DFT results

Task: estimate the HSE06 with spin–orbit coupling result for Na$_2$PdC$_2$ in P$\bar{3}$m1.
Answer: S (undoped, τ ∝ 1/DOS, 900 K) -847 uV/K

Q: What does DFT-r2SCAN give for Ag$_2$FeSn$_3$Se$_8$ in R$\bar{3}$m?
A: The mean Bader basin volume V$_{Bader}$ of Ag is 23.8 Å³, the mean Bader basin volume V$_{Bader}$ of Fe is 12.0 Å³, the mean Bader basin volume V$_{Bader}$ of Sn is 17.7 Å³ and the mean Bader basin volume V$_{Bader}$ of Se is 29.9 Å³.